Simulation summary

When a C atom (in C6H17HfN2O; bonded to 3 H and C; one of 2 alike) of the adsorbed product of the step O-Hf(NEtMe)3* + H2O → O-Hf(NEtMe)2(OH)* + HNEtMe (earlier: Hf(NEtMe)4 binds at O-H and loses NEtMe as HNEtMe) on amorphous InGaZnO4 with 6.9 OH per nm² (coverage 0.86 per nm²) is calculated with HSE06 ΔSCF on r2SCAN+rVV10 geometries (remark: not checked against measurements; one small patch, and a learned potential made the glass; the surface is metastable, as it has a lower form; the product may have lower forms), the C 1s BE shift referenced to C attached to 3 H and one C in TEMAHf vapor is -1.10 eV.
When a Ga atom (bonded to 4 O; 2.91 Å from the defect) at an O vacancy holding one H (charge +1; as H on metal; the missing O was bonded to 3 In and 1 Zn; nearest metals In at 2.1 Å, In at 2.2 Å, Zn at 2.2 Å, In at 2.4 Å and Ga at 2.9 Å) in a-In–Ga–Zn–O with cation ratio In:Ga:Zn = 3:1:1 is calculated with LAK on r2SCAN geometries (remark: such values missed their lab check; a learned potential made the glass), the ⁷¹Ga quadrupole coupling C_Q (eQV_zz/h) is -13.3 MHz.
We ran rev-vdW-DF2//r2SCAN+rVV10 on the reaction H(g) + Cl* → HCl(g) (abstraction by a radical) at a surface Si atom on otherwise H-covered 3C-SiC(001)-2×1 (a neighbouring Si bears H, 1.52 nm² cell) (remark: not checked against measurements) and found that its E_ads before reaction (negative = bound) is -0.07 eV, its energy change on going from the separated reactants to the separated products is -0.26 eV, its reaction energy to the adsorbed product state, referenced to the separated reactants, before desorption is -0.38 eV and its desorption energy of the volatile product is 0.12 eV.
We ran optB88-vdW//rev-vdW-DF2 on the CH3 adsorbate on the aluminum-terminated (110) face of Al3Ti already covered by 17.1 additional aluminum atoms per square nanometer (1.4 nm² surface supercell) (remark: the same calculation in rev-vdW-DF2 missed its lab check on clean surfaces) and found that its ΔE_ads (negative for stable adsorption) is -2.01 eV and its change in adsorbate binding energy from the clean surface (positive = weakened, negative = strengthened) is -0.06 eV.